With r2SCAN meta-GGA, we obtain for V2PdPt [No. 65] a largest sphere-integrated spin magnetic moment of 1.22 Bohr magnetons and an energy of the lowest competing magnetic order relative to the lowest altermagnetic order of -9.1 meV per magnetic atom. With r2SCAN meta-GGA, we obtain for Sc5MgZr2 [No. 2] a largest sphere-integrated spin magnetic moment of 0.34 Bohr magnetons. Calculations on Ti2Mn2Ir2GaGe [No. 115] with r2SCAN meta-GGA yield a largest sphere-integrated spin magnetic moment of 3.56 Bohr magnetons, an avg. spin splitting (VBM − 1 eV to VBM) of 0.053 eV, an average spin splitting within 1 eV above the conduction band minimum of 0.032 eV, a maximum spin polarisation of the current of 7 % and an energy of the lowest competing magnetic order relative to the lowest altermagnetic order of 6.2 meV per magnetic atom. With r2SCAN meta-GGA, we obtain for Sc4FeRh5 [No. 123] a largest sphere-integrated spin magnetic moment of 3.52 Bohr magnetons.